bare β-Ga2O3 (010) surface, F atom (bonded to 2 Ga of the surface) of reacted MoF6 (split into F4Mo (on Ga and O) and 2 × F (on Ga)), surface coverage 0.73 nm⁻²
functional: HSE06 ΔSCF on r²SCAN+rVV10 geometries
remark: not checked against measurements; the surface is metastable, as it has a lower form; other products may be lower
F 1s XPS chemical shift referenced to the F atom bonded to Mo in the free MoF6 molecule: -2.02 eV